DFT results

Task: estimate the revPBE+D3(BJ) result for monoclinic ordered Zn₀.₅Cd₀.₅O (Cm) (remark: doubtful: it includes the strain energy of another functional's geometry).
Answer: energy of formation -1.10 eV per atom